First-principles data

* Fe2Sr3O5 [Immm]: r2SCAN+U shear modulus 60.9 GPa, Young's modulus 154 GPa, Poisson ratio 0.26, density 5.18 g/cm³, hydrostatic bulk modulus 103 GPa, universal anisotropy index 0.61
* In3W2Sc4C3 [C2/c]: r2SCAN meta-GGA shear modulus 82.8 GPa, Young's modulus 204 GPa, Poisson ratio 0.23, density 7.75 g/cm³, hydrostatic bulk modulus 126 GPa, universal anisotropy index 0.04
* C27H34N6RuSi3 [R3]: r2SCAN+rVV10 shear modulus 3.8 GPa, Young's modulus 9.9 GPa, Poisson ratio 0.32, density 1.45 g/cm³, hydrostatic bulk modulus 9.2 GPa, universal anisotropy index 2.4
* Cu8Mg3Ca [R3m]: r2SCAN meta-GGA shear modulus 39.0 GPa, Young's modulus 103 GPa, Poisson ratio 0.32, density 5.83 g/cm³, hydrostatic bulk modulus 93.8 GPa, universal anisotropy index 0.21
* WMoS4 [P-3m1]: r2SCAN+rVV10 shear modulus 41.4 GPa, Young's modulus 101 GPa, Poisson ratio 0.22, density 6.24 g/cm³, hydrostatic bulk modulus 40.9 GPa, universal anisotropy index 5.9
* Sr2CaRh [Cmcm]: r2SCAN+rVV10 shear modulus 12.6 GPa, Young's modulus 31.8 GPa, Poisson ratio 0.27, density 3.84 g/cm³, hydrostatic bulk modulus 22.0 GPa, universal anisotropy index 0.31
* Sc4SeS2 [R-3m]: r2SCAN meta-GGA shear modulus 47.3 GPa, Young's modulus 120 GPa, Poisson ratio 0.27, density 3.87 g/cm³, hydrostatic bulk modulus 86.3 GPa, universal anisotropy index 1.2
* BiCsP2S6 [P21]: r2SCAN+rVV10 shear modulus 7.6 GPa, Young's modulus 20.2 GPa, Poisson ratio 0.32, density 3.76 g/cm³, hydrostatic bulk modulus 18.5 GPa, universal anisotropy index 2.1
* calcium ferrite-type magnesium aluminate [Pnma]: r2SCAN meta-GGA shear modulus 133 GPa, Young's modulus 331 GPa, Poisson ratio 0.24, density 3.95 g/cm³, hydrostatic bulk modulus 216 GPa, universal anisotropy index 0.36 [lab value: bulk modulus = 213 GPa (calcium ferrite type, equation-of-state fit, K' fixed to 4); MgAl2O4 (Fd-3m): shear modulus = 112 GPa (ceramic, 298 K, dense, grain size 10 um), Young's modulus = 250 GPa (ceramic); MgAl2O4 (spinel, Fd-3m): Poisson's ratio = 0.26 (polycrystal), density = 3.55 g/cm³]
* PdTi3C [Cmcm]: r2SCAN meta-GGA shear modulus 68.8 GPa, Young's modulus 182 GPa, Poisson ratio 0.32, density 6.15 g/cm³, hydrostatic bulk modulus 167 GPa, universal anisotropy index 0.36
* Ba3NiZn3 [C2/m]: r2SCAN meta-GGA shear modulus 7.6 GPa, Young's modulus 20.6 GPa, Poisson ratio 0.35, density 5.28 g/cm³, hydrostatic bulk modulus 22.0 GPa, universal anisotropy index 0.77
* InAu5Sc6 [Immm]: r2SCAN meta-GGA shear modulus 37.0 GPa, Young's modulus 99.5 GPa, Poisson ratio 0.35, density 9.55 g/cm³, hydrostatic bulk modulus 108 GPa, universal anisotropy index 0.69
* La4CaN4 [I4/m]: r2SCAN meta-GGA shear modulus 49.2 GPa, Young's modulus 123 GPa, Poisson ratio 0.25, density 5.91 g/cm³, hydrostatic bulk modulus 80.9 GPa, universal anisotropy index 0.08
* C5H5BF3NO [P-1]: r2SCAN+rVV10 shear modulus 5.7 GPa, Young's modulus 15.2 GPa, Poisson ratio 0.32, density 1.79 g/cm³, hydrostatic bulk modulus 13.8 GPa, universal anisotropy index 5.3
* Al4Mg [I4/m]: r2SCAN meta-GGA shear modulus 35.4 GPa, Young's modulus 92.2 GPa, Poisson ratio 0.30, density 2.58 g/cm³, hydrostatic bulk modulus 77.2 GPa, universal anisotropy index 0.38
* MgGeP [R-3m]: r2SCAN meta-GGA shear modulus 34.3 GPa, Young's modulus 86.5 GPa, Poisson ratio 0.26, density 3.14 g/cm³, hydrostatic bulk modulus 60.4 GPa, universal anisotropy index 0.76
* Sr2BiGaTe5 [Cmc21]: r2SCAN+rVV10 shear modulus 17.9 GPa, Young's modulus 46.0 GPa, Poisson ratio 0.29, density 6.03 g/cm³, hydrostatic bulk modulus 35.6 GPa, universal anisotropy index 1.0
* hexagonal divanadium nitride: r2SCAN meta-GGA shear modulus 151 GPa, Young's modulus 385 GPa, Poisson ratio 0.28, density 6.21 g/cm³, hydrostatic bulk modulus 287 GPa, universal anisotropy index 0.13 [lab value: density = 5.99 g/cm³ (specific gravity)]
* Sc8CN3S3 [R-3m]: r2SCAN meta-GGA shear modulus 94.4 GPa, Young's modulus 229 GPa, Poisson ratio 0.21, density 3.75 g/cm³, hydrostatic bulk modulus 132 GPa, universal anisotropy index 0.05
* palladium monotelluride [Fm-3m]: r2SCAN meta-GGA shear modulus 26.0 GPa, Young's modulus 71.9 GPa, Poisson ratio 0.38, density 9.00 g/cm³, hydrostatic bulk modulus 102 GPa, universal anisotropy index 8.1 [lab value: PdTe (kotulskite, nickeline type, P63/mmc): density = 9.18 g/cm³]
* PaBe13 [Fm-3c]: r2SCAN meta-GGA shear modulus 135 GPa, Young's modulus 300 GPa, Poisson ratio 0.11, density 4.35 g/cm³, hydrostatic bulk modulus 127 GPa, universal anisotropy index 0.00
* BeCs2Cl4 [Pnma]: r2SCAN+rVV10 shear modulus 9.7 GPa, Young's modulus 24.7 GPa, Poisson ratio 0.27, density 3.31 g/cm³, hydrostatic bulk modulus 18.0 GPa, universal anisotropy index 0.04
* BaAl2Cl8 [P2/c]: r2SCAN+rVV10 shear modulus 4.0 GPa, Young's modulus 10.8 GPa, Poisson ratio 0.35, density 2.43 g/cm³, hydrostatic bulk modulus 10.8 GPa, universal anisotropy index 2.0
* Y3Sb2Te [Immm]: r2SCAN+rVV10 shear modulus 41.2 GPa, Young's modulus 102 GPa, Poisson ratio 0.24, density 6.01 g/cm³, hydrostatic bulk modulus 66.7 GPa, universal anisotropy index 1.3